Within RPBE ΔSCF on r2SCAN+rVV10 geometries, a C atom (in C2H5; bonded to 3 H and C; one of 2 alike) of the adsorbed product of the step ZnEt* → Zn* + Et* (earlier: ZnEt2 dissociates at its bond to Et) on bare Ir(111) (coverage 0.98 per nm²) (remark: its lab check passed, but had no case like this; the product may have lower forms) is found to have a C 1s binding energy (referenced to the Fermi level, calibrated to one measured line) of 283.71 eV. Within HSE06 ΔSCF on r2SCAN+rVV10 geometries, a C atom (in a molecule with no bond to the surface; bonded to 3 H and N; one of 2 alike) of intact adsorbed SiMe3(NMe2) on α-cristobalite SiO2 (101) with silanol number αOH = 4.9 nm⁻² (single silanols) (adsorbate coverage of 0.61 per nm²) (remark: its lab check passed, but had no case like this) is found to have a binding energy Eb of the carbon 1s level with respect to the vacuum level of the surface without adsorbates (calibrated to one measured line) of 291.22 eV. Within r2SCAN ΔSCF on r2SCAN+rVV10 geometries, a C atom (in CH3; bonded to 3 H, and to 3 Ru of the surface) of the adsorbed product of the step InMe3 → InMe2* + Me* on uncovered (0001) face of ruthenium (adsorbate coverage of 0.99 per nm²) (remark: its lab check passed, but had no case like this; the product may have lower forms) is found to have a C 1s binding energy (referenced to the Fermi level, calibrated to one measured line) of 284.11 eV. A C atom (in C5H13O2Si; bonded to 3 H and O; one of 2 alike) of the adsorbed product of the step O-H* + Si(nPr)(OMe)3 → O-Si(nPr)(OMe)2* + MeOH on hydroxylated monoclinic HfO2(-111) surface (2.3 terminal OH/nm², 2.3 bridging OH/nm²) (adsorbate coverage of 0.76 per nm²) was studied in PBEsol ΔSCF on r2SCAN+rVV10 geometries (remark: its lab check passed, but had no case like this; the product may have lower forms), where its binding energy Eb of the carbon 1s level with respect to the vacuum level of the surface without adsorbates (calibrated to one measured line) equals 291.19 eV. Within r2SCAN ΔSCF on r2SCAN+rVV10 geometries, a C atom (bonded to O and W, and to Si of the surface) of intact adsorbed W(CO)6 on clean Si(100)-p(2×2) with buckled dimers (adsorbate coverage of 0.85 per nm²) (remark: its lab check passed, but had no case like this; at best metastable, as a reacted form is lower; less sure, as electrons probably drifted into a level that the hole pulls down) is found to have a binding energy Eb of the carbon 1s level with respect to the vacuum level of the surface without adsorbates (calibrated to one measured line) of 290.48 eV. A C atom (in C2H5Al; bonded to 3 H and C) of the adsorbed product of the step O-H* + O-AlEt2* → (O)2AlEt* + C2H6 (earlier: AlEt3 monomer binds at O-H and loses Et as C2H6) on hydroxylated α-Al2O3(0001) surface with 15.3 bridging OH groups per nm² (adsorbate coverage of 0.73 per nm²) was studied in r2SCAN ΔSCF on r2SCAN+rVV10 geometries (remark: its lab check passed, but had no case like this; the product may have lower forms), where its binding energy Eb of the carbon 1s level with respect to the vacuum level of the surface without adsorbates (calibrated to one measured line) equals 289.27 eV. Within r2SCAN ΔSCF on r2SCAN+rVV10 geometries, a C atom (bonded to 3 H and Si; one of 3 alike) of intact adsorbed SiMe3Cl on Mo(110) slab with a p(2×1) array of O adatoms in threefold-coordinated hollows (½ monolayer) (adsorbate coverage of 0.89 per nm²) (remark: its lab check passed, but had no case like this; at best metastable, as a reacted form is lower; the hole is probably overscreened in this small cell) is found to have a C 1s binding energy (referenced to the Fermi level, calibrated to one measured line) of 284.40 eV. A C atom (bonded to H and 2 C; one of 5 alike) of intact adsorbed MgCp2 on CoSi2(111) (bare, Si-Co-Si termination) (adsorbate coverage of 0.91 per nm²) was studied in r2SCAN ΔSCF on r2SCAN+rVV10 geometries (remark: its lab check passed, but had no case like this; partly dissociated, with a bond stretched by over 18%), where its C 1s binding energy (referenced to the Fermi level, calibrated to one measured line) equals 284.10 eV.